Computed values

- Ag2Hg2GeO5 (P21): r²SCAN+rVV10 formation energy per atom -0.76 eV atom⁻¹
- Fe$_{3}$Zn (Fm$\bar{3}$m): r²SCAN formation energy per atom 0.04 eV atom⁻¹
- Nb$_{11}$Tc$_{7}$O$_{52}$ (P3): r²SCAN formation energy per atom -2.20 eV atom⁻¹
- Cs$_{5}$Ge$_{2}$TeS$_{6}$ (P2$_{1}$/c): r²SCAN formation energy per atom -1.13 eV atom⁻¹
- Li$_{4}$MnO$_{3}$ (P6$_{3}$/mmc): r²SCAN+U formation energy per atom -1.97 eV atom⁻¹
- Sn$_{2}$NbSiS$_{6}$ (P1): r²SCAN+rVV10 formation energy per atom -0.77 eV atom⁻¹
- TiGe2N4 (I-42d): r²SCAN formation energy per atom -0.54 eV atom⁻¹
- GeMoO4 (P21/c): r²SCAN formation energy per atom -1.94 eV atom⁻¹